First-principles data

With HISS, we obtain for a (0 0 1)-oriented orthorhombic TaRh$_{2}$ surface (#63) (t$_{film}$ = 9.7 Å) a theoretical band gap of 0.00 eV.